Computed values

* InBa2O3Cl [No. 129]: HSE06 cell volume per atom 19.3 Å³ per atom
* Cu2ThBa2Se5 [No. 12], neutral Cu-on-Se antisite defect (Cu_Se) (site 1 of 3), 30-atom supercell, referenced to the pure elements: PET-OMat-S (machine-learned potential) formation energy 3.56 eV
* ZnSiN2 [No. 160], neutral Zn self-interstitial (Zn_i), 28-atom supercell, referenced to the pure elements: rVV10 formation energy 4.73 eV
* CaPd2In7 [I4/mmm], neutral Pd vacancy, 30-atom cell, from the pure elements: r²SCAN formation energy 1.83 eV